First-principles data

* LaSi2 on BP(001): r2SCAN interface energy 0.188 J/m²
* SnSe2 on GaS: r²SCAN+rVV10 binding energy 12.5 meV/Å², spacing 3.50 Å, interface dipole 0.0261 eV
* tungsten in contact with zinc sulfide (110): r²SCAN with HSE06 band edges (remark: this method failed a lab check: a barrier's change between two contacts on one III–V crystal; this method failed a lab check: a barrier's change between two nitrides or other such compounds on Si or Ge) electron barrier 1.46 eV, hole barrier 1.90 eV
* V2MnFe (space group Fm-3m): r2SCAN volume 13.2 Å³/atom